Computed values

At the r2SCAN+rVV10 level, I-42d AgGaS2(101) on I-42d CuInS2(101) shows an ideal work of separation of 1.29 J/m^2, a shortest interfacial contact distance of 2.30 Å and an interface dipole barrier of 0.18 eV.